{"compound": "bare Ru(0001)", "system": "C atom (bonded to H and 2 C, and to 2 Ru of the surface) of intact adsorbed ZrCp(NMe2)3, coverage 0.99 per nm²", "method": "r2SCAN on r2SCAN+rVV10 geometries", "remark": "partly dissociated, with a bond stretched by over 18%", "Bader charge of C (ground state) [e]": -0.20, "Bader charge of C (with the core hole, counting its charge) [e]": -1.20, "adsorbate's gain of Bader electrons with the core hole (which overstates the charge transfer)": 0.89}
{"compound": "amorphous phase of In-Ga-Zn-O with 1:4:1 cation stoichiometry", "system": "O atom (bonded to 1 In and 2 Ga; 1.96 Å from the defect) at interstitial H (charge +1; as a hydroxyl; nearest metals Ga at 2.4 Å, Zn at 2.5 Å, Ga at 3.1 Å, Ga at 3.2 Å and Ga at 3.3 Å)", "method": "LAK on r2SCAN geometries", "remark": "such values missed their lab check; a learned potential made the glass; includes a lasting rearrangement of the glass", "quadrupole coupling C_Q of ¹⁷O [MHz]": -3.48}
{"compound": "tetragonal strontium titanate", "space_group": "I4/mcm, No. 140", "system": "W_Ti, charge +1, spin 1/2, about C1 symmetry, nucleus: O with 1 W at 1.94 Å, 1 Ti at 2.01 Å and 2 Sr at 2.72 to 2.74 Å, 1.94 Å from the atom with the most spin", "method": "HSE06 hybrid DFT", "remark": "some of the distortion may be the host's own", "principal ¹⁷O hyperfine value (smallest in size) [MHz]": -4.51, "principal ¹⁷O hyperfine value (middle in size) [MHz]": 5.96, "principal ¹⁷O hyperfine value (largest in size) [MHz]": 6.93, "core-polarization part of the isotropic ¹⁷O hyperfine coupling [MHz]": 1.34}
{"compound": "amorphous In₂O₃ with an O vacancy", "method": "HSE06 hybrid DFT", "remark": "a learned potential made the glass; not checked against measurements; some of HISS's saddles weren't converged", "standard deviation over samples of the long-range migration barrier from the deepest site (charge +2) [eV]": 0.18}
{"compound": "aqueous Al–Sb oxidation reaction between Br₂ and the AlCl₂(H₂O)–SbH₂ molecular cluster model of AlSb", "system": "3 further explicit waters, etchant at 1 mol/L, one-step oxidation", "method": "PBE0-D3(BJ)/SMD//B3LYP-D4", "remark": "this method missed its lab check; no saddle was found, so a constrained structure stands in for it; includes the metal's uptake of water; the metal may hold too few waters", "Gibbs energy of the transition state relative to the separated reactants (Sb-Br forms, Al-Sb breaks and Br-Br breaks, 25 °C) [kJ/mol]": 11.7}
{"compound": "a-InZnO (In:Zn = 5:1)", "system": "In atom (bonded to 5 O; 3.64 Å from the defect) at an O vacancy (charge +2; the missing O was bonded to 3 In; nearest metals In at 1.9 Å, In at 2.1 Å, In at 3.0 Å, In at 3.6 Å and In at 3.7 Å)", "method": "LAK on r2SCAN geometries", "remark": "such values missed their lab check, which had only other elements; a learned potential made the glass; includes a lasting rearrangement of the glass", "quadrupole coupling C_Q of ¹¹⁵In [MHz]": 320}
{"compound": "N vacancy with 2 F atoms added near the interface between Al₂O₃ and Al₀.₂₅Ga₀.₇₅N(0001)", "system": "1.5 Å into the Al0.25Ga0.75N from interface 1, the Ga face, (0001), of Al0.25Ga0.75N against Al2O3", "method": "HSE06 hybrid DFT", "remark": "one site in one model; the defect moves or rebonds away from this site; this method missed its lab check", "isotropic H-1 hyperfine coupling of the atom with the most spin (charge state +2) [MHz]": 1263.1}
{"compound": "m-HfO₂(010) between two Mo(110) contacts (5.6 extra O/nm²)", "system": "Hf atom (bonded to 1 H at 1.98 Å and 6 O at 2.06 to 2.29 Å; bonded to the added H; 2.7 Å into the monoclinic HfO2(010) from the electrode's outer plane) at interstitial H (1.6 Å into the monoclinic HfO2(010) from the electrode's outer plane) in a stack", "method": "r2SCAN ΔSCF", "remark": "atoms' shifts narrowly missed their lab check; one small model of the interface; the shift's zero is unsure by a few tenths of an eV; the frozen core made Hf's shifts 21% too large in test molecules", "core-level Hf 4f binding-energy shift (relative to the mean line 3 to 5.5 Å from the metal in the monoclinic HfO2(010) without the defect) [eV]": -0.73}
{"compound": "amorphous In-Zn oxide (In:Zn = 1:3)", "system": "O atom (bonded to 1 In and 3 Zn at 1.88 to 2.14 Å), defect-free, quenched sample 5", "method": "r2SCAN with semicore states", "remark": "such values missed their lab check; a learned potential made the glass", "quadrupole coupling C_Q of ¹⁷O [MHz]": -2.70}
{"compound": "bare GaN(10-10)", "system": "C atom (bonded to 3 H and Pt; C-Pt 2.04 Å; one of 2 alike) of intact adsorbed Pt(MeCp)Me3, coverage 1.01 per nm²", "method": "PBEsol ΔSCF on r2SCAN+rVV10 geometries", "remark": "not checked against measurements; partly dissociated, with a bond stretched by over 18%; at best metastable, as a reacted form is lower", "core-level C 1s binding-energy shift (relative to C bonded to 3 H and Pt in gaseous Pt(MeCp)Me3) [eV]": -0.39}
{"compound": "a-InZnO (In:Zn = 1:1)", "system": "In atom (neighbours O at 2.13, 2.19, 2.20, 2.23 and 2.26 Å; H at 1.95 Å; nearest metal Zn at 3.07 Å; 1.95 Å from the defect) at an O vacancy holding one H (charge -1; as H on metal; the missing O was bonded to 3 In; nearest metals In at 2.1 Å, In at 2.2 Å, In at 2.3 Å, Zn at 3.1 Å and Zn at 3.2 Å)", "method": "r2SCAN meta-GGA", "remark": "not checked against measurements; a learned potential made the glass; it may ionize in a larger cell; metals trap two of the electrons, and in HSE06 such forms are almost never as stable as charge +1; without the cell's charged background, about 0.2 eV higher per unit of positive charge; with the core hole its sign may differ", "initial-state In 1s binding-energy shift (relative to its element's mean in the defect-free film) [eV]": 0.12, "initial-state In 1s binding-energy shift (relative to the same atom without the defect) [eV]": 0.25}
{"compound": "Ta (tantalum)", "space_group": "Im3̄m, No. 229", "system": "randomly placed Mo atoms on Ta sites, 6.0 per 100 lattice sites, atoms at rest, averaged over directions", "method": "PBEsol + Kubo-Greenwood", "remark": "spin-orbit coupling, which is left out, would probably raise it", "residual resistivity [μΩ cm]": 4.7, "residual resistivity per defect concentration [μΩ cm per % of sites]": 0.78}
{"compound": "InGaZnO₄ (space group R3m) with 4% Ge substitution on the Ga sublattice (4.9×10²⁰ cm⁻³)", "system": "crystal with Ga and Zn in separate layers, periodic array of neutral dopants, at the undoped r2SCAN lattice, no spin-orbit coupling", "method": "TASK on r2SCAN geometries", "remark": "not checked against measurements", "Fermi level above the conduction band edge (undoped host with as many electrons in jellium) [eV]": 0.718}
{"compound": "NH₂ adsorbed on Al/Cu-terminated θ-CuAl₂(101)", "method": "r2SCAN+rVV10//rev-vdW-DF2", "remark": "the same calculation in rev-vdW-DF2 missed its lab check", "formation energy (against NH3(g) and H2(g)) [eV]": -1.13}
{"compound": "amorphous phase of In-Ga-Zn-O with 2:1:2 cation stoichiometry", "system": "In atom (bonded to 5 O and 1 H; to 5 O without the defect; 1.96 Å from the defect) at an O vacancy with one H 3.5 Å away (charge -1; as H on metal; the missing O was bonded to 2 In and 1 Zn; the metals nearest to the vacant site are In at 1.6 Å, Zn at 1.7 Å, Zn at 1.8 Å, In at 3.6 Å and Zn at 4.0 Å)", "method": "HSE06 on r2SCAN geometries", "remark": "such values missed their lab check, which had only other elements; a learned potential made the glass; metals trap two of the electrons, and in HSE06 such forms are almost never as stable as charge +1", "quadrupole coupling C_Q of ¹¹⁵In [MHz]": -125}
{"compound": "a free-standing (001) film of 6 cation layers cut from monoclinic (P21/c) Hf0.5Zr0.5O2", "system": "Hf and Zr in alternate planes, 2×1 cell, bare, doped with 2 Lu for Hf and 1 O vacancy per 53 Å² cell, dopants in the second cation layer at the face with the lower vacuum level before doping", "method": "r2SCAN on r2SCAN+rVV10 geometries", "remark": "the same calculation in r2SCAN+rVV10 missed its lab check", "segregation energy from the film's middle (negative if favorable) [eV per Lu]": -0.087}
{"compound": "hydroxylated monoclinic HfO₂ (001) facet with 7.6 μ-OH groups per nm²", "system": "C atom (bonded to H and 2 C) of intact adsorbed hexafluoroacetylacetone (enol), coverage 0.95 per nm²", "method": "r2SCAN on r2SCAN+rVV10 geometries", "remark": "at best metastable, as a reacted form is lower", "Bader charge of C (ground state) [e]": 0.07, "Bader charge of C (with the core hole, counting its charge) [e]": -1.20, "adsorbate's gain of Bader electrons with the core hole (which overstates the charge transfer)": 0.21}
{"compound": "La atom inserted into amorphous La₂Si₂O₇", "system": "charge +3, Fermi level at mid-gap, mean over cells' lowest sites", "method": "HSE06 on r2SCAN geometries", "remark": "not checked against measurements; a learned potential made the glass", "solution energy (against a free La atom) [eV]": -8.78}
{"compound": "O vacancy with added H near the interface of Al₂O₃ on In₀.₅Ga₀.₅As(001) terminated by As", "system": "5.2 Å into the amorphous Al2O3 from interface 1, the upper As-terminated (001) face of In0.5Ga0.5As against Al2O3", "method": "TASK", "remark": "one site in one model; shallow levels aren't counted", "stable charge across the gap of In0.5Ga0.5As [e]": 1}
{"compound": "short-circuited Mo(110)/Hf₀.₅Zr₀.₅O₂(001)/Mo(110) capacitor with a polar Pca2_1 film", "system": "8 cation planes thick, ordered alloy, bcc Mo strained to fit the film, single domain, polarization counted from cubic fluorite, with Sn in place of all the outermost cations at its top interface, polarized away from the top interface", "method": "LDA on r2SCAN+rVV10 geometries", "remark": "not checked against measurements; an interface reacted", "shift of the top interface's electron barrier from the stoichiometric interface's [eV]": 0.82}
{"compound": "C (carbon)", "space_group": "Fd3̄m, No. 227", "system": "Hf_C, charge +1, spin 1/2, about Cs symmetry, nucleus: C with 4 C at 1.51 to 1.55 Å, 2.19 Å from the atom with the most spin, mean of 2 alike", "method": "DD-PBE0 on HSE06 geometries", "isotropic ¹³C hyperfine coupling a [MHz]": 6.62, "axial ¹³C hyperfine coupling b (A∥ = a + 2b) [MHz]": 2.31, "net spin on the atom (in its Voronoi cell) [electrons]": 0.014}
{"compound": "regular Hf-O bond near the interface of amorphous-SiO₂-supported orthorhombic HfO₂(100)", "system": "0.6 Å into the orthorhombic HfO2 from interface 1, total charge 0, reaction: Hf-O + H2O → Hf-OH + H-O", "method": "HISS", "remark": "one path at one site in one model; a route with other bond changes is lower; not checked against measurements", "energy of the transition state relative to the neutral site alone and H2O in the gas [eV]": 0.35}
{"compound": "monoclinic ZrO2", "space_group": "P21/c", "system": "N on O's site next to N on O's site, charge +2, spin 1, on the O site with 3 Zr at a mean 2.09 Å and the O site with 3 Zr at a mean 2.09 Å, about C1 symmetry, nucleus: N with 1 N at 1.26 Å and 2 Zr at 2.23 to 2.28 Å, part of the defect and with the most spin", "method": "r2SCAN on HSE06 geometries", "remark": "the ground state is unsure", "net spin on the atom (in its Voronoi cell) [electrons]": 0.821}
{"compound": "N diffusion along the Σ11 (113)[1-10] symmetric tilt grain boundary in bcc Mo", "method": "r2SCAN meta-GGA", "remark": "this method missed its lab check", "energy of the substitutional N above the most stable state of N there [eV]": 1.16, "energy of the interstitial N above the most stable state of N there [eV]": 0.00}
{"compound": "gaseous Mo(CF3)Cl5", "system": "name: pentachloro(trifluoromethyl)molybdenum", "method": "G0W0@ωB97X-D3(BJ)//ωB97X-D3(BJ)", "remark": "not checked against measurements", "binding energy of occupied level 7 (counted from the highest, with levels of like energy grouped) [eV]": 12.8, "binding energy of occupied level 8 (counted from the highest, with levels of like energy grouped) [eV]": 13.3, "binding energy of occupied level 9 (counted from the highest, with levels of like energy grouped) [eV]": 14.2, "binding energy of occupied level 10 (counted from the highest, with levels of like energy grouped) [eV]": 14.3, "binding energy of occupied level 11 (counted from the highest, with levels of like energy grouped) [eV]": 14.4, "binding energy of occupied level 12 (counted from the highest, with levels of like energy grouped) [eV]": 14.6}
{"compound": "rutile tin dioxide", "space_group": "P4₂/mnm, No. 136", "system": "In_Sn-Sb_Sn associate, charge +1, spin 1/2, about Cs symmetry, nucleus: In with 6 O at 2.10 to 2.28 Å, part of the defect, 2.28 Å from the atom with the most spin", "method": "DD-PBE0 on HSE06 geometries", "remark": "the isotropic part lacks core polarization", "isotropic ¹¹⁵In hyperfine coupling a [MHz]": -45.2, "axial ¹¹⁵In hyperfine coupling b (A∥ = a + 2b) [MHz]": -1.78}
{"compound": "Si₀.₅Ge₀.₅(100)-(2×1) slab whose dimer atoms each carry one Cl", "system": "Al atom (in C4H10AlO; bonded to O and C, and to Cl of the surface) of reacted AlMe2(OiPr) (split into C4H10AlClO (with Cl from the slab, with no bond to the surface) and CH3 (on Ge)), coverage 0.82 per nm²", "method": "HSE06 ΔSCF on r2SCAN+rVV10 geometries", "remark": "not checked against measurements; one random arrangement of the alloy; other products may be lower", "core-level Al 2p3/2 binding-energy shift (relative to Al bonded to O and 2 C in gaseous AlMe2(OiPr)) [eV]": 0.24}
{"compound": "TiSi₂ (titanium disilicide)", "space_group": "Cmcm, No. 63", "system": "Ta hopping between interstitial positions, axes a < c < b", "method": "PBEsol on r2SCAN geometries", "remark": "not checked against measurements", "migration barrier (within the (010) plane) [eV]": 1.92, "migration barrier (in all three dimensions) [eV]": 3.23, "solution energy at the highest saddle (against bulk Ta) [eV]": 6.75, "energy of the true interstitial above the lowest form, where it takes a host atom's site [eV]": 0.84, "migration barrier as a true interstitial, never resting on a host atom's site [eV]": 1.08}
{"compound": "a-GaZnO (Ga:Zn = 1:1)", "system": "O atom (bonded to 1 Ga and 2 Zn; 3.68 Å from the defect) at interstitial H (charge -1; as a hydroxyl; nearest metals Zn at 2.4 Å, Zn at 2.4 Å, Zn at 2.5 Å, Zn at 2.6 Å and Ga at 2.7 Å)", "method": "LAK on r2SCAN geometries", "remark": "such values missed their lab check; a learned potential made the glass; metals trap two of the electrons; includes a lasting rearrangement of the glass", "quadrupole coupling C_Q of ¹⁷O [MHz]": 3.68}
{"compound": "W₂C (ditungsten carbide)", "space_group": "P3̄1m, No. 162", "system": "F hopping between interstitial positions", "method": "PBEsol on rescaled r2SCAN geometries", "remark": "not checked against measurements; reaching this path from the most stable site may cost more", "migration barrier for diffusion in three dimensions (without zero-point energy) [eV]": 2.33, "migration barrier for diffusion in three dimensions (with zero-point energy from r2SCAN) [eV]": 2.37}
{"compound": "ZnInGaO₄ (indium gallium zinc oxide)", "space_group": "R3m, No. 160", "system": "Er_Zn, ordered model, charge +1", "method": "HSE06 (partly with r2SCAN force constants) + T-matrix", "remark": "not checked against measurements; the defect's scattering is probably a little low; a charged defect's resonance can depend on the cell's size; the real, disordered material conducts heat much less well", "lowest resonant phonon-scattering frequency (sharp or broad, from the scattering phase shifts) [THz]": 2.5}
{"compound": "Re_2 cluster on monolayer MoSe₂", "system": "unreacted with the surface", "method": "HSE06+D3(BJ)//r2SCAN+rVV10", "remark": "the same calculation in r2SCAN+rVV10 missed its lab check; rests on an intact structure that is metastable against reacting with the surface; the flat form isn't level", "energy of the heaped or upright form less the flat-lying form [eV]": -0.66}